Calculated properties

| Compound | Symmetry | Functional | Remark | Result |
|---|---|---|---|---|
| InAlS3 | R3c | r2SCAN meta-GGA | - | directionally averaged hole effective mass (harmonic mean) 0.693 m0 |
| Pb2MgS2Se | P-3m1 | DFT (PBEsol) | doubtful: the gap is so narrow that the bands may be inverted | directionally averaged hole effective mass (harmonic mean) 0.233 m0 |
| CdPSeO2 | C2/m | r2SCAN+D3(BJ) | - | directionally averaged hole effective mass (harmonic mean) 0.950 m0 |
| Sb2S2Te | R3m | rev-vdW-DF2 | - | directionally averaged hole effective mass (harmonic mean) 0.246 m0 |
| ZnIn3PTe4 | P1 | r2SCAN meta-GGA | - | directionally averaged hole effective mass (harmonic mean) 0.254 m0 |
| Ca2Ag2SeTeF2 | P4mm | r2SCAN meta-GGA | - | directionally averaged hole effective mass (harmonic mean) 0.703 m0 |
| aluminum orthoniobate | F-43m | OFR2 | doubtful | directionally averaged hole effective mass (harmonic mean) 2.340 m0 |
| LuScCu2O2Te2 | P4mm | PBEsol+U+D3(BJ)-ATM | - | directionally averaged hole effective mass (harmonic mean) 0.380 m0; G_VRH 43.64 GPa; isotropic Young's modulus in the Voigt–Reuss–Hill (VRH) scheme 113.8 GPa; C11 190.2 GPa; C12 58.18 GPa |